First-principles data

We ran r²SCAN+rVV10 on triclinic Nb(HPO$_3$)$_2$ (#2) and found that its layer exfoliation energy is 16.9 meV Å⁻², its E$_{exf}$ is 37 meV per atom, its depth of the monolayer valence band maximum below the vacuum level is 3.60 eV and its electron affinity E$_{EA}$ of the free-standing monolayer is 2.97 eV.